Calculated properties

## MgIrGa3 [#11]
r²SCAN results
Ir 5d electron count per atom (filled states): 8.2
occupied Ir 5d band centre relative to E_F: -3.13 eV
Ga 4s electron count per atom (filled states): 1.1
occupied Ga 4s band centre relative to E_F: -6.63 eV
Ga 4p electron count per atom (filled states): 2.2
occupied Ga 4p band centre relative to E_F: -4.03 eV

## Rb2PtI4Cl2 [C2/m]
r²SCAN+rVV10 results
Cl 3p electron count per atom (filled states): 5.5
barycentre of the filled part of the Cl 3p band referenced to the valence band edge E_v: -2.69 eV

## ErTi2Ga4 [#139]
r²SCAN results
Ga 4p electron count per atom (filled states): 2.3
occupied Ga 4p band centre relative to E_F: -3.09 eV

## C11H8N2OPbS [#2]
r²SCAN+rVV10 results
S 3p electron count per atom (filled states): 4.3
barycentre of the filled part of the S 3p band referenced to the valence band edge E_v: -2.39 eV

## NbNi4Zn5 [P4/mmm]
r²SCAN results
Nb 4d electron count per atom (filled states): 4.8
occupied Nb 4d band centre relative to E_F: -2.04 eV
Ni 3d electron count per atom (filled states): 9.1
occupied Ni 3d band centre relative to E_F: -1.82 eV
Zn 3d electron count per atom (filled states): 10
occupied Zn 3d band centre relative to E_F: -7.39 eV

## Ca3Pd3Al8 [#12]
r²SCAN results
Pd 4d electron count per atom (filled states): 9.4
occupied Pd 4d band centre relative to E_F: -3.92 eV
Al 3p electron count per atom (filled states): 2.4
occupied Al 3p band centre relative to E_F: -3.05 eV

## Th2CBr3 [#12]
r²SCAN+rVV10 results
Th 6d electron count per atom (filled states): 2.2
barycentre of the filled part of the Th 6d band referenced to the valence band edge E_v: -4.22 eV
Th 5f electron count per atom (filled states): 0.6
barycentre of the filled part of the Th 5f band referenced to the valence band edge E_v: -3.06 eV
C 2p electron count per atom (filled states): 3.0
barycentre of the filled part of the C 2p band referenced to the valence band edge E_v: -2.82 eV

## LaPd2P2 [#129]
r²SCAN results
La 5d electron count per atom (filled states): 2.1
occupied La 5d band centre relative to E_F: -3.10 eV
La 4f electron count per atom (filled states): 0.2
occupied La 4f band centre relative to E_F: -2.16 eV
Pd 4d electron count per atom (filled states): 9.1
occupied Pd 4d band centre relative to E_F: -3.89 eV